{"formula": "rhombohedral Sr3Ga2O6", "sg": "R3c, #161", "xc": "HSEsol", "volume [Å³ per atom]": 15.6}
{"formula": "rhombohedral RbCeTe2", "sg": "R-3m, #166", "xc": "PBEsol", "remark": "the magnetic order is undecided", "maximum on-site magnetic moment [μ_B]": 0.99, "magnetisation μ0M [T]": 0.08, "magnetic energy difference ΔE = E_other − EFM (lowest-energy other order) [meV per magnetic atom]": 0.0}